{"formula": "ZnSiN₂", "sg": "R3m", "case": "(112̄0) slab, thickness t = 9.3 Å", "xc": "PBE+D3(BJ)", "remark": "doubtful: it includes the strain energy of another functional's geometry", "surface energy per unit area [J m⁻²]": 1.38}